Calculated properties

With DFT-LDA, we obtain for tetragonal (P42/nmc) Hf0.25Zr0.75O2 with Mg on 3.12% of the cation sites and compensating vacancies on 1.56% of the O sites (stress-free, one quasi-random Zr24Hf7MgO63 cell) (remark: the same calculation in r2SCAN+rVV10 missed its lab check) a ΔE relative to the polar Pca2_1 phase of 9.7 meV per formula unit.
With r2SCAN meta-GGA, we obtain for Ag solute at the Σ3 (112)[1$\bar{1}$0] STGB in fcc Rh (0.71 nm² per solute atom) (remark: not checked against measurements) a surface binding energy of the solute relative to a substitutional site in bulk Rh, negative for binding, at the most stable site on either fracture surface of -1.47 eV.
With DD-RSH-CAM, we obtain for nitrogen at the oxygen position in ZnMgO$_{2}$ [Pmc2$_{1}$] (ordered alloy, 2a site coordinated by 2 Mg and 2 Zn at an average distance of 1.98 Å) (remark: an unsure finite-size correction; a charge may not be stable; the host's gap may be too wide; this method missed its lab check) an ε(4+/5+) − E$_{v}$ of 0.97 eV and an E$_{c}$ − ε(4+/5+) of 4.76 eV.
With r2SCAN+rVV10, we obtain for the band of the antisymmetric deformation of CH3 bonded to Si (6 modes per cell) at the reacting site before the step O-SiMe3* + SiH2(NEt2)2 → O-SiH2(NEt2)* + SiMe3(NEt2) (earlier: SiMe3(NMe2) binds at O-H and loses NMe2 as HNMe2) on alpha-cristobalite SiO$_{2}$ (101) surface carrying 4.9 × 10¹⁴ single silanols/cm² (cell area 1.6 nm²) (remark: not checked against measurements) an out-of-plane IR intensity per cell of 8.4 km/mol.
With r2SCAN+rVV10//rev-vdW-DF2, we obtain for CH3CH(CH3)OH adsorbed on Mo(110) precovered with 5.3 I per nm² (1.12 nm² cell) (remark: the same calculation in rev-vdW-DF2 missed its lab check on clean surfaces) an adsorbate binding energy (negative = attractive) of -0.89 eV and a ΔE$_{ads}$ relative to the clean surface (positive = weaker adsorption) of 0.30 eV.
Calculations on the reaction Si-H* + Si2Cl6 → Si-Si(SiCl3)Cl2* + HCl (ligand exchange on a hydrogen-ended surface; SiCl3 = trichlorosilyl) on (110) face of silicon with one hydrogen atom chemisorbed on every outermost atom (1.25 nm² supercell) with transition-state theory on rev-vdW-DF2//r2SCAN+rVV10 (remark: not checked against measurements) yield a log10 reaction rate (s⁻¹ per free site, from the gas, 1 Torr, 100 °C) of -25.1, a log10 reaction rate (s⁻¹ per free site, from the gas, 1 Torr, 200 °C) of -19.7, a log10 reaction rate (s⁻¹ per free site, from the gas, 1 Torr, 300 °C) of -16.1, a log10 reaction rate (s⁻¹ per free site, from the gas, 1 Torr, 400 °C) of -13.6, a base-10 log of the elementary-step rate constant, in s⁻¹, from the adsorbed initial state at 100 °C of -17.7 and a base-10 log of the elementary-step rate constant, in s⁻¹, from the adsorbed initial state at 200 °C of -11.3.
Calculations on the reaction Ni(CH3C(CH2)CH3)* → Ni* + CH3C(CH2)CH3* on Al-terminated NiAl(100) with r2SCAN+rVV10//rev-vdW-DF2 (remark: this method puts whole depositions too far uphill) yield a reaction energy with each species adsorbed separately of 0.21 eV.
With HSE06 on r2SCAN+rVV10 geometries, we obtain for monoclinic (P21/c) Hf$_{0.5}$Zr$_{0.5}$O$_{2}$ with La on 6.25% and Ce on 3.12% of cation sites and compensating vacancies on 1.56% of O sites (zero pressure, one Zr$_{15}$Hf$_{14}$La$_{2}$CeO$_{63}$ SQS) (remark: not checked against measurements) a highest occupied level relative to that of the polar Pca2_1 phase, aligned at the anions of -0.01 eV and a CBM relative to the polar Pca21 phase's CBM, anion-aligned of -0.35 eV.